Simulation summary

Interstitial Fe in monoclinic HfO2 (P21/c) (in its lowest form at each charge) was studied in DFT-HSE06 (remark: the supercell may bias an open shell's anisotropy; not checked against measurements), where its variation in defect formation energy with Fermi level at the top of the valence band, charge state +2, isotropic volume change of -1.5% equals 122 meV, its variation in defect formation energy with Fermi level at the top of the valence band, charge state +2, isotropic volume change of +1.5% equals -154 meV, its ΔE$_{form}$ (-2% biaxial strain, (001) plane, q = +2, E$_F$ at VBM) equals 186 meV, its ΔE$_{form}$ (+2% biaxial strain, (001) plane, q = +2, E$_F$ at VBM) equals -266 meV, its change in defect formation energy at -1% strain under uniaxial stress along [100], charge state +2, Fermi level at the VBM equals -15 meV and its change in defect formation energy at +1% strain under uniaxial stress along [100], charge state +2, Fermi level at the VBM equals 5 meV.